Simulation summary

HSE06 predicts that a substitutional W impurity at the C site (W_C) in 4H-SiC [#186] (on the 2b site with 4 Si neighbours at a mean 1.88 Å) has a 300 K emission peak width (FWHM) for capture of a VBM hole by the 0 charge state of 0.35 eV. DD-RSH-CAM gives a substitutional Mg impurity at the Ge site (Mg_Ge) in alpha-quartz GeO2 a photoluminescence linewidth at 300 K for recombination of a conduction-band electron with the defect in charge state -1 of 0.83 eV.